r2SCAN+rVV10 run on Mg2SnTe4 (I-4), interstitial Li (remark: may include the filling of a band) finished: binding energy of one added Li atom = 1.20 eV, voltage for one added Li atom = 1.20 V
r2SCAN+U run on FeB4O7 (No. 43), Li interstitial (Li_{i}) finished: binding energy of one added Li atom = -0.74 eV, voltage for one added Li atom = -0.74 V, volume that one added Li atom takes up = 5.2 Å³, change of the cell's net moment with one Li atom added = -1 μB